r²SCAN gives interstitial Cu at the B core of the 30° Shockley partial in boron phosphide (F-43m) (Burgers vector 1/6⟨112⟩, line along ⟨110⟩, glide plane (111), core structure: glide set, with its core atoms paired along the line, one defect per 12.8 Å of line) a nearest-neighbor distance of Cu in bulk, q = +1 of 2.05 Å and a Lowdin charge of Cu, bulk defect in charge state +1 of 1.04 e.